First-principles data

According to PBEsol ΔSCF on r2SCAN geometries, a tantalum substitutional on tungsten complexed with a nitrogen substitutional on sulfur (TaW–NS) in tungstenite (WS2) in P6_3/mmc, No. 194 (2H polytype, at the measured lattice, charge 0, atom: W with 1 N at 2.00 Å and 5 S at 2.40 to 2.43 Å, 2.0 Å from the defect) (remark: such values missed their lab check, which had only other elements) has a W 4f binding energy shift with respect to the pristine bulk of -0.16 eV.